compound & space group & system & method & remark & result & measured \\
\hline
orthorhombic TiCoIr & No. 74 & - & vdW-DF2 & - & D(E) averaged from about 0.4 eV below to about 0.4 eV above E$_{F}$ 1.406 states/eV per atom & - \\
monoclinic K$_{2}$HgCl$_{4}$ (001) & No. 12 & t$_{film}$ = 6.9 Å & r2SCAN meta-GGA & - & surface formation energy 0.14 J m⁻² & - \\
orthorhombic TeSe (001) & No. 19 & t$_{film}$ = 11.2 Å & AM05 & doubtful: it includes the strain energy of another functional's geometry & surface formation energy 0.11 J m⁻² & - \\
trigonal Ti$_{5}$V$_{7}$ (10-10) & No. 164 & t$_{film}$ = 8.6 Å & HSE06 hybrid DFT & - & work function Φ 4.01 eV & - \\
cotunnite-type MnF2 & Pnma & - & HSE06 hybrid DFT & not the ground state & calculated band gap 4.54 eV & MnF2 (phase not stated): band gap = 9.9 eV (polymorph uncertain) \\
ZrNiSi & P4/nmm & (001) surface, 6.3 Å film & DFT-LDA & doubtful: it includes the strain energy of another functional's geometry & surface formation energy 1.97 J m⁻² & - \\
CaCoOS & Cmc21 & neutral Co interstitial, 32-atom cell & Hartree-Fock & - & cell spin magnetic moment 3 Bohr magnetons; largest single-site spin moment (m$_{max}$) 2.737 Bohr magnetons & - \\
monoclinic ScSb$_{3}$Se$_{6}$ & No. 8 & neutral Sb vacancy (V$_{\mathrm{Sb}}$) (site 2 of 3), calculated in a cell of 30 atoms & rVV10 & - & calculated width of the largest electronic gap close to E$_{F}$ 0.475 eV; calculated highest occupied to lowest unoccupied eigenvalue gap 0.000 eV & - \\